First-principles data

SCAN run on pyrochlore La₂Zr₂O₇, +2% equibiaxial strain in (001) finished: electron effective mass = 0.99 electron masses
LDA run on CHF₃ (space group P6₃, hexagonal), P = 8 GPa (remark: doubtful) finished: electron effective mass = 4.35 electron masses
HSE06+D3(BJ) run on XeC₂O₄F₂ (space group C2/m, monoclinic), -4.5% equibiaxial strain in (100) finished: electron effective mass = 2.26 electron masses
HSE run on PtN₂ (space group Pa3̄, cubic), +1.5% uniaxial deformation along [001], cell otherwise fixed (remark: doubtful) finished: electron effective mass = 0.61 electron masses
WC run on cubic perovskite SrSiO₃ finished: electron effective mass = 0.33 electron masses
GGA-PBEsol run on LaLu₂TaO₇ (space group Cmcm, orthorhombic) (remark: doubtful) finished: electron effective mass = 1.10 electron masses
HISS run on K₅AgO₂Se (space group P4/mmm, tetragonal), -2% uniaxial strain parallel to [001] finished: electron effective mass = 1.09 electron masses
LDA run on CsRbNaAs (space group P6₃mc, hexagonal), P = 2 GPa finished: electron effective mass = 0.13 electron masses
GGA-PBEsol run on BeHg₃S₄ (space group P4̄3m, cubic) finished: electron effective mass = 0.08 electron masses
GGA-PBEsol run on Ga5AlP2Sb4 (space group C2), -2.4% biaxial strain in the (001) plane, other dimensions held finished: electron effective mass = 0.10 electron masses
rVV10 run on C₂F₃N (space group Cmc2₁, orthorhombic), P = 3 GPa finished: electron effective mass = 1.93 electron masses
HSE run on CoTeCl (space group C2/m, monoclinic) (remark: doubtful) finished: electron effective mass = 0.71 electron masses
r²SCAN run on ordered In₀.₇₅Ga₀.₂₅Se₀.₇₅S₀.₂₅ (space group R3m, rhombohedral) finished: electron effective mass = 0.13 electron masses
r²SCAN+rVV10 run on Zn₂HgS₃ (space group P1, triclinic) finished: electron effective mass = 0.19 electron masses
LAK run on Ag₃TlZrS₄ (space group P4̄3m, cubic), -0.5% equibiaxial strain in (001) (remark: doubtful) finished: electron effective mass = 0.70 electron masses
mTASK run on Rb₂SiAsP (space group Ima2, orthorhombic), in the K₂SiAsP lattice finished: electron effective mass = 0.92 electron masses